Calculated properties

SevenNet-l3i5+D3(BJ) (machine-learned potential) gives Ti3SiO8 (Cmmm, #65) ([010], [100] shear strain component = +2.4%) an elastic strain energy of 0.874 meV/atom and a shear stress τ of 1.195 GPa.
optB88-vdW gives ReFe3N (Pm-3m, #221) a net magnetization of 0.9 μB/atom.
PET-OMat-S (machine-learned potential) predicts that Fe5B2Si (I4/mcm, #140) (uniaxial strain ∥ [001]: -0.75%) has an atomic volume of 10 Å³ per atom.
PBE0@PBE gives Y2AlBN4 (Cm) (at 5 GPa) a calculated Eg^dir of 4.091 eV.